Calculations on the perovskite phase of SrZrO3 ((111) film biaxially strained by +2%, P21/c structure, pseudo-cubic cell with a ≤ b ≤ c, single domain, clamped at constant strain, 0 K) with DFT (PBEsol) (remark: not checked against measurements) yield a Tr(ε_static)/3 of 43.4, an out-of-plane static dielectric constant of 38.5, an εs along a of 40.7, a static relative permittivity along the b axis of 40.7 and a c-axis static κ of 48.8.

Calculations on polar orthorhombic (Pca21) ZrO2 with Ca on 3.12% of the cation sites and compensating vacancies on 1.56% of the O sites ((001)-oriented film at -3% biaxial strain, single Zr31CaO63 special quasirandom structure) with r2SCAN+rVV10 (remark: not checked against measurements) yield a tr(ε^S)/3 (static, relative) of 23.2, a clamped out-of-plane dielectric constant of the film (static) of 27.3, a mean high-frequency relative permittivity of 5.01, a static dielectric constant along the long a axis at fixed strain of 19.4, a static dielectric tensor component ε22 at constant strain of 22.9 and a static k value along the polar c axis at fixed strain of 27.3.

With DFT (LDA), we obtain for tetragonal (P42/nmc) Hf0.5Zr0.5O2 with La on 6.25% of the cation sites and compensating vacancies on 1.56% of the O sites (clamped to the polar phase's (111) plane at +1% biaxial strain, in its own lowest orientation, one quasi-random Hf15Zr15La2O63 cell) (remark: the same calculation in r2SCAN+rVV10 missed its lab check; the tetragonal cell is distorted, and is tetragonal only on average) a tr(ε^S)/3 (static, relative) of 35.4, a static ε^S33 in the film frame, fourfold axis at ~55° to the film normal of 27.8, a smallest eigenvalue of the static εr tensor at zero strain change of 22.4, an intermediate principal component of the static permittivity tensor (clamped) of 34.5 and a largest principal static dielectric constant at fixed strain of 49.2.

Calculations on the tetragonal (P42/nmc) phase of ZrO2 doped with Ni on 6.25% of cation sites, with 3.12% of the O sites vacant for charge compensation (unstressed, disorder represented by a single Zr30Ni2O62 quasirandom cell) with r2SCAN+rVV10 (remark: this method missed its lab check) yield a tr(ε^S)/3 (static, relative) of 38.2, a smallest eigenvalue of the static εr tensor at zero strain change of 20.1, an intermediate principal component of the static permittivity tensor (clamped) of 46.4 and a largest principal static dielectric constant at fixed strain of 47.9.

Calculations on tetragonal (P42/nmc) Hf0.5Zr0.5O2 with Si on 6.25% of the cation sites and uncompensated vacancies on 1.56% of the O sites (stress-free, one quasi-random Hf15Zr15Si2O63 cell) with DFT (r2SCAN) (remark: the same calculation in r2SCAN+rVV10 missed its lab check; the tetragonal cell is distorted, and is tetragonal only on average; the cell is held, and may deform if free) yield a tr(ε^S)/3 (static, relative) of 66.7, a smallest eigenvalue of the static εr tensor at zero strain change of 19.2, an intermediate principal component of the static permittivity tensor (clamped) of 50.0 and a largest principal static dielectric constant at fixed strain of 130.9.

Calculations on rutile TiO2 with 1 Mg for Ti and 1 O vacancy in 8 formula units (lowest arrangement found, (110) film clamped to the lattice of RuO2, space group P1, the ideal rutile cell's axes a ≤ b, single domain at 0 K and fixed strain) with DFT (LDA) (remark: the same calculation in r2SCAN+rVV10 missed its lab check; for one orientation of the dopants; the cell is polar, so this may be a frozen ferroelectric's response; undoped rutile TiO2 comes out much too soft) yield a Tr(ε_static)/3 of 99.1, an out-of-plane static dielectric constant of 82.0, an εs along a of 76.5, a static relative permittivity along the b axis of 77.1 and a c-axis static κ of 144.

Calculations on O-deficient t-Hf0.25Zr0.75O2 (P42/nmc) with 3.12% of O sites vacant and uncompensated (unstressed, disorder represented by a single Zr24Hf8O62 quasirandom cell) with DFT (LDA) (remark: the same calculation in r2SCAN+rVV10 missed its lab check) yield a tr(ε^S)/3 (static, relative) of 44.1, a smallest eigenvalue of the static εr tensor at zero strain change of 20.0, an intermediate principal component of the static permittivity tensor (clamped) of 55.9 and a largest principal static dielectric constant at fixed strain of 56.5.

Calculations on O-deficient monoclinic ZrO2 (P21/c) with 4.69% of O sites vacant and uncompensated (no applied stress or strain, modeled with a Zr32O61 cell) with DFT (LDA) (remark: not checked against measurements; the gap is narrow, which makes responses unsure) yield a tr(ε^S)/3 (static, relative) of 20.4, a mean high-frequency relative permittivity of 6.55, a smallest eigenvalue of the static εr tensor at zero strain change of 16.4, an intermediate principal component of the static permittivity tensor (clamped) of 21.4 and a largest principal static dielectric constant at fixed strain of 23.4.

With DFT (PBEsol), we obtain for polar orthorhombic (Pca21) Hf0.5Zr0.5O2 ((001) film at +3% biaxial strain, one quasi-random Hf16Zr16O64 cell) (remark: not checked against measurements) a tr(ε^S)/3 (static, relative) of 28.7, a clamped out-of-plane dielectric constant of the film (static) of 28.4, a mean high-frequency relative permittivity of 5.32, a static dielectric constant along the long a axis at fixed strain of 22.9, a static dielectric tensor component ε22 at constant strain of 34.7 and a static k value along the polar c axis at fixed strain of 28.4.

With r2SCAN+rVV10, we obtain for polar orthorhombic (Pca21) ZrO2 with Y on 6.25% of the cation sites and compensating vacancies on 1.56% of the O sites ((001) film at +3% biaxial strain, one quasi-random Zr30Y2O63 cell) (remark: not checked against measurements) a tr(ε^S)/3 (static, relative) of 29.4, a clamped out-of-plane dielectric constant of the film (static) of 31.7, a mean high-frequency relative permittivity of 4.94, a static dielectric constant along the long a axis at fixed strain of 22.3, a static dielectric tensor component ε22 at constant strain of 34.0 and a static k value along the polar c axis at fixed strain of 31.7.

Calculations on the tetragonal (P42/nmc) phase of ZrO2 doped with Er on 6.25% of cation sites, with 1.56% of the O sites vacant for charge compensation (on a (111) polar-phase template at -2% epitaxial strain, in its own energetically favored orientation, one Zr30Er2O63 quasirandom configuration) with r2SCAN+rVV10 (remark: this method missed its lab check) yield a tr(ε^S)/3 (static, relative) of 36.1, a static ε^S33 in the film frame, fourfold axis at ~55° to the film normal of 43.3, a smallest eigenvalue of the static εr tensor at zero strain change of 20.3, an intermediate principal component of the static permittivity tensor (clamped) of 35.4 and a largest principal static dielectric constant at fixed strain of 52.5.

Calculations on O-deficient t-Hf0.25Zr0.75O2 (P42/nmc) with 1.56% of O sites vacant and uncompensated (unstressed, disorder represented by a single Zr24Hf8O63 quasirandom cell) with DFT (LDA) (remark: the same calculation in r2SCAN+rVV10 missed its lab check) yield a tr(ε^S)/3 (static, relative) of 44.2, a smallest eigenvalue of the static εr tensor at zero strain change of 19.8, an intermediate principal component of the static permittivity tensor (clamped) of 54.4 and a largest principal static dielectric constant at fixed strain of 58.6.

Calculations on polar orthorhombic (Pca21) Hf0.5Zr0.5O2 with Ca on 3.12% of the cation sites and compensating vacancies on 1.56% of the O sites ((111)-oriented film at -2% biaxial strain, single Zr16Hf15CaO63 special quasirandom structure) with DFT (r2SCAN) (remark: not checked against measurements) yield a tr(ε^S)/3 (static, relative) of 22.9, a clamped out-of-plane dielectric constant of the film (static) of 24.6, a mean high-frequency relative permittivity of 4.82, a static dielectric constant along the long a axis at fixed strain of 19.5, a static dielectric tensor component ε22 at constant strain of 23.7 and a static k value along the polar c axis at fixed strain of 25.4.

With DFT (LDA), we obtain for rutile TiO2 with 1 Mg for Ti and 2 F for O in 16 formula units (lowest arrangement found, stress-free, space group C2/m, the ideal rutile cell's axes a ≤ b, single domain at 0 K and fixed strain) (remark: the same calculation in r2SCAN+rVV10 missed its lab check; functionals disagree over twofold along one direction; functionals disagree on whether it's polar; the soft mode is very sensitive to the pseudopotentials; undoped rutile TiO2 comes out much too soft) a Tr(ε_static)/3 of 190, an εs along a of 139, a static relative permittivity along the b axis of 139 and a c-axis static κ of 292.

Calculations on TiO2 in the rutile structure with Lu on 2 of the Ti sites and 1 O site left vacant in 12 formula units (lowest arrangement found, stress-free, space group Pm, the ideal rutile cell's axes a ≤ b, single domain at 0 K and fixed strain) with DFT (LDA) (remark: the same calculation in r2SCAN+rVV10 missed its lab check; the rutile cell can't hold a distortion that may lower it; the cell is polar, so this may be a frozen ferroelectric's response; undoped rutile TiO2 comes out much too soft) yield a Tr(ε_static)/3 of 54.4, an εs along a of 48.4, a static relative permittivity along the b axis of 48.4 and a c-axis static κ of 66.5.

Calculations on polar orthorhombic (Pca21) HfO2 with Gd on 12.5% of the cation sites and compensating vacancies on 3.12% of the O sites ((001)-oriented film at 0% biaxial strain, single Hf28Gd4O62 special quasirandom structure) with DFT (PBEsol) (remark: not checked against measurements) yield a tr(ε^S)/3 (static, relative) of 23.4, a clamped out-of-plane dielectric constant of the film (static) of 25.8, a mean high-frequency relative permittivity of 5.00, a static dielectric constant along the long a axis at fixed strain of 20.5, a static dielectric tensor component ε22 at constant strain of 24.0 and a static k value along the polar c axis at fixed strain of 25.8.

With DFT (r2SCAN), we obtain for HfO2:Gd,Si (P21/c monoclinic), Gd on 6.25% and Si on 3.12% of cation sites, compensating vacancies on 1.56% of O sites (unstressed, disorder represented by a single Hf29Gd2SiO63 quasirandom cell) a tr(ε^S)/3 (static, relative) of 17.8, a smallest eigenvalue of the static εr tensor at zero strain change of 15.1, an intermediate principal component of the static permittivity tensor (clamped) of 17.8 and a largest principal static dielectric constant at fixed strain of 20.4.

Calculations on the tetragonal (P42/nmc) phase of Hf0.5Zr0.5O2 doped with Cr on 12.5% of cation sites, with 3.12% of the O sites vacant for charge compensation (unstressed, disorder represented by a single Hf14Zr14Cr4O62 quasirandom cell) with DFT (r2SCAN) (remark: the same calculation in r2SCAN+rVV10 missed its lab check; the tetragonal cell is distorted, and is tetragonal only on average) yield a tr(ε^S)/3 (static, relative) of 32.1, a smallest eigenvalue of the static εr tensor at zero strain change of 21.4, an intermediate principal component of the static permittivity tensor (clamped) of 36.7 and a largest principal static dielectric constant at fixed strain of 38.3.

With r2SCAN+rVV10, we obtain for Sr-Mo co-doped m-ZrO2 (P21/c), 3.12 cat% Sr and 3.12 cat% Mo (unstressed, disorder represented by a single Zr30SrMoO64 quasirandom cell) a tr(ε^S)/3 (static, relative) of 20.9, a smallest eigenvalue of the static εr tensor at zero strain change of 16.8, an intermediate principal component of the static permittivity tensor (clamped) of 22.1 and a largest principal static dielectric constant at fixed strain of 23.8.

With hybrid DFT (HSE06), we obtain for monoclinic (P21/c) ZrO2 (stress-free) a tr(ε^S)/3 (static, relative) of 19.2, a smallest eigenvalue of the static εr tensor at zero strain change of 16.2, an intermediate principal component of the static permittivity tensor (clamped) of 19.9 and a largest principal static dielectric constant at fixed strain of 21.6.

Calculations on the tetragonal (P42/nmc) phase of HfO2 doped with Mg on 3.12% of cation sites, with 1.56% of the O sites vacant for charge compensation (on a (001) polar-phase template at +1% epitaxial strain, in its own energetically favored orientation, one Hf31MgO63 quasirandom configuration) with r2SCAN+rVV10 (remark: this method missed its lab check; the tetragonal cell is distorted, and is tetragonal only on average) yield a tr(ε^S)/3 (static, relative) of 28.1, an out-of-plane static permittivity at fixed strain, fourfold axis in plane of 30.8, a smallest eigenvalue of the static εr tensor at zero strain change of 19.7, an intermediate principal component of the static permittivity tensor (clamped) of 28.6 and a largest principal static dielectric constant at fixed strain of 36.0.

With DFT (r2SCAN), we obtain for monoclinic (P21/c) HfO2:Si, 6.25% cation substitution, dopants in successive adjacent cation planes perpendicular to the polar phase's c direction (no applied stress or strain, modeled with a Hf30Si2O64 cell) a tr(ε^S)/3 (static, relative) of 17.2, a smallest eigenvalue of the static εr tensor at zero strain change of 14.5, an intermediate principal component of the static permittivity tensor (clamped) of 17.3 and a largest principal static dielectric constant at fixed strain of 19.9.

With r2SCAN+rVV10 with PBEsol's Born charges and ε∞, we obtain for rutile TiO2 with 3 substitutional Ga_Ti and 1 interstitial Ga in 12 formula units (stress-free P1 phase, most stable arrangement tested, ideal rutile frame with a ≤ b, single-domain state at fixed strain and 0 K) (remark: this method missed its lab check; the rutile cell can't hold a distortion that may lower it; undoped rutile TiO2 comes out much too soft) a Tr(ε_static)/3 of 64.6, an εs along a of 56.3, a static relative permittivity along the b axis of 56.2 and a c-axis static κ of 81.1.

Calculations on polar orthorhombic HfO2 doped with 6.25% Y (cation-site basis) with both compensating (1.56%) and uncompensated (3.12%) vacancies on the O sites (unstressed, disorder represented by a single Hf30Y2O61 quasirandom cell) with r2SCAN+rVV10 (remark: not checked against measurements; an electronic state is unsure) yield a tr(ε^S)/3 (static, relative) of 21.0, a mean high-frequency relative permittivity of 5.07, a static dielectric constant along the long a axis at fixed strain of 18.9, a static dielectric tensor component ε22 at constant strain of 22.2 and a static k value along the polar c axis at fixed strain of 21.9.

With DFT (PBEsol), we obtain for a perovskite-type SrTiO3/BaZrO3 superlattice with (111) interfaces (3 and 1 cation planes in turn, stress-free, space group P1, pseudocubic axes a ≤ b ≤ c, single domain at 0 K and fixed strain) (remark: the same calculation in r2SCAN+rVV10 missed its lab check; functionals disagree on how polar it is; the cell is polar, so this may be a frozen ferroelectric's response; its symmetry isn't settled; omits the quantum motion that keeps real SrTiO3 non-polar) a Tr(ε_static)/3 of 413, a total (electronic + ionic) out-of-plane dielectric constant of 194, an εs along a of 419, a static relative permittivity along the b axis of 356 and a c-axis static κ of 463.

Calculations on P42/nmc tetragonal HfO2 containing 6.25% scandium and 6.25% niobium on the metal sites (unstressed, disorder represented by a single Hf28Sc2Nb2O64 quasirandom cell) with r2SCAN+rVV10 (remark: this method missed its lab check; the tetragonal cell is distorted, and is tetragonal only on average; the cell is held, and may deform if free; linear only in small fields; functionals disagree widely) yield a tr(ε^S)/3 (static, relative) of 49.5, a smallest eigenvalue of the static εr tensor at zero strain change of 18.2, an intermediate principal component of the static permittivity tensor (clamped) of 59.9 and a largest principal static dielectric constant at fixed strain of 70.4.

Calculations on Hf0.5Zr0.5O2 with the monoclinic P21/c structure, Al acceptors on 6.25% of the cation sublattice, O-site vacancies (1.56%) providing charge compensation (on a (001) polar-phase template at 0% epitaxial strain, in its own energetically favored orientation, one Hf15Zr15Al2O63 quasirandom configuration) with DFT (LDA) (remark: not checked against measurements) yield a tr(ε^S)/3 (static, relative) of 18.1, a static κ normal to the film at fixed strain, long axis out-of-plane, 2-fold axis in-plane of 15.4, a mean high-frequency relative permittivity of 5.05, a smallest eigenvalue of the static εr tensor at zero strain change of 15.1, an intermediate principal component of the static permittivity tensor (clamped) of 19.3 and a largest principal static dielectric constant at fixed strain of 20.1.

Calculations on polar orthorhombic (Pca21) HfO2 with Y on 12.5% of the cation sites and compensating vacancies on 3.12% of the O sites ((111) film at +2% biaxial strain, one quasi-random Hf28Y4O62 cell) with r2SCAN+rVV10 (remark: not checked against measurements) yield a tr(ε^S)/3 (static, relative) of 26.1, a clamped out-of-plane dielectric constant of the film (static) of 26.2, a mean high-frequency relative permittivity of 4.58, a static dielectric constant along the long a axis at fixed strain of 21.3, a static dielectric tensor component ε22 at constant strain of 26.4 and a static k value along the polar c axis at fixed strain of 30.5.

With DFT (LDA), we obtain for Ca-alloyed RP Sr2TiO4 (4 Sr → Ca per 4 f.u.) (lowest arrangement found, stress-free, space group P-421m, the ideal Ruddlesden-Popper cell's axes a ≤ b, single domain at 0 K and fixed strain) (remark: the same calculation in r2SCAN+rVV10 missed its lab check) a Tr(ε_static)/3 of 45.7, an εs along a of 59.2, a static relative permittivity along the b axis of 59.2 and a c-axis static κ of 18.6.

With DFT (LDA), we obtain for Hf0.5Zr0.5O2 with the monoclinic P21/c structure, Sc acceptors on 6.25% of the cation sublattice, O-site vacancies (1.56%) providing charge compensation (on a (001) polar-phase template at +3% epitaxial strain, in its own energetically favored orientation, one Hf15Zr15Sc2O63 quasirandom configuration) (remark: not checked against measurements) a tr(ε^S)/3 (static, relative) of 18.5, a static permittivity normal to the film at fixed strain, with its long axis in the film's plane and its twofold axis in the film's plane of 20.3, a mean high-frequency relative permittivity of 5.07, a smallest eigenvalue of the static εr tensor at zero strain change of 16.0, an intermediate principal component of the static permittivity tensor (clamped) of 19.2 and a largest principal static dielectric constant at fixed strain of 20.3.

With r2SCAN+rVV10 with PBEsol's Born charges and ε∞, we obtain for TiO2 in the rutile structure with Al on 2 of the Ti sites and 1 O site left vacant in 16 formula units (lowest-energy arrangement identified, coherent (110) epitaxial film on IrO2, Cm, a ≤ b in the ideal rutile setting, single-domain constant-strain response at 0 K) (remark: this method missed its lab check; the rutile cell can't hold a distortion that may lower it; for one orientation of the dopants; the cell is polar, so this may be a frozen ferroelectric's response; undoped rutile TiO2 comes out much too soft) a Tr(ε_static)/3 of 77.9, an out-of-plane static dielectric constant of 49.9, an εs along a of 64.9, a static relative permittivity along the b axis of 64.9 and a c-axis static κ of 104.

Calculations on a perovskite-type SrTiO3/LaAlO3 superlattice with (110) interfaces (1 and 1 cation planes in turn, stress-free, space group Pmma, pseudocubic axes a ≤ b, single domain at 0 K and fixed strain) with DFT (PBEsol) (remark: the same calculation in r2SCAN+rVV10 missed its lab check; its symmetry isn't settled; omits the quantum motion that keeps real SrTiO3 non-polar) yield a Tr(ε_static)/3 of 44.4, a total (electronic + ionic) out-of-plane dielectric constant of 55.9, an εs along a of 40.6, a static relative permittivity along the b axis of 40.6 and a c-axis static κ of 51.9.